Simulation summary

| crystal | symmetry | experiment | theory | bulk modulus [GPa] |
|---|---|---|---|---|
| Ba<sub>4</sub>Sr<sub>2</sub>Ir<sub>3</sub>Ta<sub>3</sub>O<sub>18</sub> | P-3m1, trigonal | - | DFT-r2SCAN | 191 |
| Cu8Os4Ta3NbO24 | R-3 | - | r²SCAN+U | 233 |
| ThMn<sub>2</sub>Si<sub>2</sub> | I4/mmm, tetragonal | - | DFT-r2SCAN | 106 |
| TiTcO<sub>4</sub> | I4<sub>1</sub>md, tetragonal | - | r²SCAN+U | 241 |
| Zr<sub>6</sub>Mn<sub>7</sub> | C2/m, monoclinic | - | DFT-r2SCAN | 80 |
| ZrRuSb | F-43m | - | DFT-r2SCAN | 148 |
| Ca<sub>2</sub>SBr<sub>2</sub> | R-3m, rhombohedral | - | r²SCAN+rVV10 | 24 |
| GdS<sub>2</sub> | P2<sub>1</sub>/c, monoclinic | - | DFT-r2SCAN | 83 |
| Mn<sub>2</sub>TiTe<sub>4</sub> | Cmmm, orthorhombic | - | DFT-r2SCAN | 39 |
| CoNi<sub>6</sub>Ga | P-6m2, hexagonal | - | DFT-r2SCAN | 210 |
| AlSbF<sub>8</sub> | C2/m, monoclinic | - | DFT-r2SCAN | 42 |
| Al<sub>3</sub>Sn<sub>2</sub>F<sub>17</sub> | C2/c, monoclinic | - | DFT-r2SCAN | 48 |
| Al2SiO5 | Imm2 | Al2SiO5 (phase not stated): bulk modulus = 156 GPa | DFT-r2SCAN | 58 |
| Cs<sub>3</sub>Ba<sub>2</sub>Be<sub>3</sub>F<sub>13</sub> | P6<sub>3</sub>/m, hexagonal | - | DFT-r2SCAN | 39 |
| AsTe | P2<sub>1</sub>/c, monoclinic | - | r²SCAN+rVV10 | 18 |
| Tm4FeVO10 | P1 | - | r²SCAN+U | 161 |